Simulation summary

vapor-phase oxidative addition (OA) step CuCl + N2H4 → Cu(NH2)2Cl by ωB97X-D3(BJ) (remark: spin-contaminated) -> Hirshfeld atomic charge q(Cu) in the product 0.50 e
β-gallium oxide, As-on-O substitution, at the O site with 3 Ga neighbors (average distance 1.87 Å), spin moment 0 μB in the +1 charge state and 1 μB in the 0 charge state, with the 0 charge state in a metastable structure by DD-r2SCAN (remark: one charge is never the lowest (negative U); such values missed their lab check) -> vertical photoionization energy for electron emission from charge state 0 3.13 eV